Simulation summary

At the vdW-DF-cx level, AgSbCl4 (C2/m, monoclinic) (under biaxial strain of +2% in the (100) plane) (remark: doubtful) shows a mean electron mass of 0.82 m_e.

According to LDA, ScIn2GaO6 (R3, rhombohedral) (under biaxial strain of -1% in the (0001) plane) has a mean electron mass of 0.28 m_e.

According to r²SCAN, 2H-SiC (P63mc) has a mean electron mass of 0.35 m_e. In the lab, SiC (α, wurtzite, P63mc) shows an electron mass of 0.6 m_e.

According to rSCAN, AlYIn2O6 (P3m1, trigonal) (at 9 GPa) has a mean electron mass of 0.31 m_e.

At the PBE level, zinc-blende hafnium carbide (uniaxial [001] strain of +3%) (remark: doubtful: the gap is so narrow that the bands may be inverted) shows a mean electron mass of 0.64 m_e.

According to PBE+D3(BJ), Sn4S7Se (Cm, monoclinic) (under biaxial strain of -1.5% in the (100) plane) (remark: doubtful) has a mean electron mass of 0.37 m_e.

At the r²SCAN level, PbHgS2 (R-3m, rhombohedral) shows a mean electron mass of 0.19 m_e.

According to PBE+D3, ZnCdSi2O6 (Cm) (+0.75% biaxial strain in the (010) plane) has a mean electron mass of 0.30 m_e.

According to PBEsol, SbFeO2F2 (C2/c, monoclinic) (remark: doubtful) has a mean electron mass of 6.29 m_e.

According to PBEsol, HfTi2SiO8 (Pmmm) (at 7.5 GPa) has a mean electron mass of 0.94 m_e.

According to PBEsol, SiSn (R3m) (-2% biaxial strain in the (0001) plane) (remark: doubtful) has a mean electron mass of 0.22 m_e.

At the rev-vdW-DF2 level, Ge2SSe (Pmn21, orthorhombic) shows a mean electron mass of 0.28 m_e.

At the r2SCAN+rVV10 level, AlB3N4 (C2/m) (+1% biaxial strain in the (001) plane) shows a mean electron mass of 0.84 m_e.

According to LDA, Sn5MgO6 (P4mm, tetragonal) has a mean electron mass of 0.35 m_e.

According to PBE, BNbO4 (I41/amd, tetragonal) has a mean electron mass of 6.15 m_e.

According to PBEsol, In2Ga4P5As (Cm, monoclinic) has a mean electron mass of 0.10 m_e.

According to LDA, Sr2TiHfO6 (P4mm) has a mean electron mass of 0.60 m_e.

According to PBE, cubic perovskite BTO (+4.5% [001] uniaxial strain, lateral dimensions fixed) has a mean electron mass of 0.62 m_e. Experimentally, unstrained BaTiO3 (P4mm) has an electron mass of 6.5 m_e.

At the PBEsol level, ZnSnO3 (C2/m) shows a mean electron mass of 0.26 m_e.

According to mBJ, GeTeO4 (Cmmm, orthorhombic) has a mean electron mass of 0.83 m_e.

According to SCAN, wurtzite BP (P63mc) (+1% biaxial strain in the (0001) plane) has a mean electron mass of 0.34 m_e. Experimentally, unstrained BP (zincblende, F-43m) has an electron mass of 0.67 m_e (300 K).

At the PBEsol level, nickel(II) oxide (R-3m, rhombohedral) (uniaxial [0001] strain of -1.2%) (remark: doubtful: the k-points may have missed a band edge, or a crossing of bands) shows a mean electron mass of 0.91 m_e.

At the WC level, Ba2ZrSnO6 (P4/mmm, tetragonal) (uniaxial [100] strain of +1%) shows a mean electron mass of 0.29 m_e.

According to PBEsol, lutetia (R-3c, rhombohedral) has a mean electron mass of 0.38 m_e.

At the LDA level, a 2D sheet of Bi2Te2Se shows a mean electron mass of 0.08 m_e.

According to PBEsol, Ga2AlPAs2 (Pm, monoclinic) (under biaxial strain of +2% in the (001) plane) has a mean electron mass of 0.16 m_e.

According to rev-vdW-DF2+U, GeZr3O8 (Amm2, orthorhombic) has a mean electron mass of 0.76 m_e.

At the r²SCAN level, SbTiNbO6 (P-1) (+1% biaxial strain in the (001) plane) (remark: doubtful) shows a mean electron mass of 1.77 m_e.

According to PBEsol, Al4PAs2Sb (Pm) (+0.8% uniaxial strain along [001]) (remark: doubtful) has a mean electron mass of 0.24 m_e.

At the PBEsol+D3(BJ) level, ZnInAlO4 (Imma, orthorhombic) (uniaxial [010] strain of -3%) shows a mean electron mass of 0.25 m_e.

At the PBEsol level, InGa4As5 (I-4m2, tetragonal) (under biaxial strain of -3% in the (110) plane, other dimensions fixed) shows a mean electron mass of 0.04 m_e.

According to PBEsol, Li2BiNbO6 (R-3, rhombohedral) has a mean electron mass of 0.70 m_e.